DFT results

HSE06 run on c-elemental silicon, gold-chromium pair (Au_Si–Cr_i), charge +1, spin 1, about C3v symmetry, nucleus: Si with 3 Si at 2.33 Å and 1 Au at 2.36 Å, 4.95 Å from the atom with the most spin (remark: may be spin-contaminated) finished: site spin magnetisation (Voronoi-cell integration) = -0.202 electrons, PAW-sphere s spin population of the atom = -0.004 electrons, p-orbital spin population in the atom's PAW sphere = -0.076 electrons, d-orbital spin population in the atom's PAW sphere = -0.006 electrons